Simulation summary

Within r²SCAN, the (010) surface of SnGeN2 in No. 46 (7.7 Å film) is found to have a conduction band minimum below the vacuum level of 3.31 eV. A 2D form of hexagonal gallium monotelluride (2 layers) was studied in rev-vdW-DF2, where its conduction band minimum below the vacuum level equals 4.31 eV.